Calculations on the aqueous conversion of [B(HO2)(OH)3]⁻ (tetrahedral, singlet, ligand bound by 1 O, protonated at O) to [B(O2)(OH)2]⁻ (tetrahedral, singlet, ligand bound by 2 O) (balanced by liquid water; ligand, in any protonation state: peroxide) with r2SCAN-D4/SMD//B3LYP-D4 with no outer waters (remark: not checked against measurements) yield a standard Gibbs energy change at 25 °C of 14.8 kJ/mol.

With optB88-vdW//rev-vdW-DF2, we obtain for CHNH(a) → HCN(a) + H(a) on the Cu(111) facet (remark: not checked against measurements) a reaction energy (each species adsorbed separately) of 0.26 eV.

Calculations on the etch step *MoO + *O → MoO2(g) (the Mo is an adatom, and takes O from the terrace) on Mo(110) with 8.0×10¹⁴ O/cm² on its terrace (1.12 nm² cell) with r2SCAN+rVV10 (remark: the initial surface has a lower form; the open-shell product is less sure) yield a zero-point correction to the reaction energy (to the separated products) of -0.05 eV.

Calculations on Si2H6 adsorbed on the Cl-precovered Si-terminated C54-TiSi2(111) surface (10.3 Cl/nm²) (1.36 nm² cell) with rev-vdW-DF2 (remark: this method missed its lab check on clean surfaces; the surface itself rearranges; the layer rearranges into a lower form than its reference; an adsorbed state may be short-lived; it may split as it lands; the layer has a lower arrangement that the search missed; may include a further rebuilding of the surface) yield an adsorption energy (negative if bound) of -0.30 eV.

Calculations on oxygen vacancy in amorphous Ga–Zn–O (Ga:Zn = 2:1) (168-atom sample no. 2) with HSE06 (relaxed in HSE06) (remark: a learned potential made the glass; not checked against measurements; the RPA puts such levels lower in energy) yield a transition level below conduction band (+2/0, between each charge's most stable site) of 0.32 eV.

Calculations on the reaction O-H* + SiH2I2 → O-SiHI2* + H2 on a-SiO2 slab with 4.1 surface OH per nm² (1.45 nm² cell) with ωB97M-V//r2SCAN+rVV10 (remark: r2SCAN+rVV10 missed its lab check on barriers; one patch of a glass that a learned potential made; the slab has a lower form) yield an activation barrier (from the adsorbed state) of 1.58 eV and a transition-state energy (relative to the separated reactants) of 0.84 eV.

With DFT-LDA, we obtain for ferroelectric ZrO2 (space group Pca2_1) doped with yttrium at 12.5% of the cation sites in clusters of neighboring atoms and compensated by vacancies at 3.12% of the oxygen sites (stress-free, Zr28Y4O62 cell, single domain, axis 1 the long one and 3 along the polarization as counted from fluorite) (remark: not checked against measurements; the polar phase is strongly distorted) an elastic constant C44 of 67 GPa, an elastic constant C55 of 65 GPa and an elastic constant C66 of 91 GPa.

With optB88-vdW//rev-vdW-DF2, we obtain for CH3N(CH)N adsorbed on the Pt(111) surface (remark: the same calculation in rev-vdW-DF2 missed its lab check) a formation energy (against CH4(g), NH3(g) and H2(g)) of 3.64 eV.